At the rVV10 level, a freestanding sheet of trigonal Nb3TeCl7 (P-3m1, #164) (1 layer) shows a direction-averaged hole mass mh (harmonic mean) of 4.924 m_0.
At the r²SCAN level, hexagonal LuCaNaH6 (P-6, #174) shows a unit-cell edge length a of 5.749 angstrom and a lattice parameter c of 3.382 angstrom.
According to r²SCAN, Mo substituting for Sn in δ-AuSn (P63/mmc) (1 in 16) has an electronic density of states near the Fermi level (within about 0.4 eV) of 0.361 states/eV per atom, an electron spin polarization in an energy window around EF of 7.94 %, a total spin magnetic moment of the cell of 3.941 μ_B and a maximum spin magnetic moment on a single atom of 3.059 μ_B.
According to SG4, a neutral vacant Ta site (site 2 of 3) in orthorhombic PdNb6Ta5 (Immm, #71) (24-atom cell) has an electronic density of states near the Fermi level (within about 0.4 eV) of 1.072 states/eV per atom.
At the PBEsol level, triclinic PtTa4 (P-1, #2) shows an incompressibility of 230 GPa.
According to MACE-MPA-0 (machine-learned potential), orthorhombic Ni5Ge (Cmmm, #65) has a mean atomic volume of 11.2 A^3/atom.
According to PET-OMAD-S (machine-learned potential), SrYAuSe2S (Pm) has a Debye temperature derived from elastic moduli of 229.8 K.
At the BLYP level, a neutral Te-on-Sn antisite in orthorhombic SnPb3SeTe3 (Pmm2, #25) (32-atom cell, from the pure elements) (remark: doubtful: it includes the strain energy of another functional's geometry) shows a defect formation energy of 1.59 eV.
At the r²SCAN level, PtCu5 (P4/mmm) shows a mean atomic volume of 12.1 A^3/atom.
At the r²SCAN+D4 level, tetragonal Rb2Cs2OAt2 (I4/mmm, #139) shows an E_f of -1.54 eV per atom.
At the HSE06 level, a neutral As-on-Sb antisite (4-fold site) in tetragonal Cu4Sr2AsSb3 (P-4m2, #115) (30-atom cell) shows an electronic density of states near the Fermi level (within about 0.4 eV) of 0.263 states/eV per atom.
At the HISS level, a freestanding sheet of monoclinic LuSbI6 (C2, #5) (3 layers) shows an electron affinity χ of 3.39 eV.